La8CoNiRh2 [Cmmm] by r²SCAN -> ΔHf -0.3 eV/atom
La2Ni [P-62m] by r²SCAN -> real part of the dielectric constant at a wavelength of 633 nm -0.07, imaginary part of the relative permittivity at 633 nm 23
KGdAu2Sb2 [P-3m1] by r2SCAN+rVV10 -> magnetic moment per atom 1.2 μ_B/atom
NdCuIn [P-62m] by r²SCAN -> ΔHf -0.5 eV/atom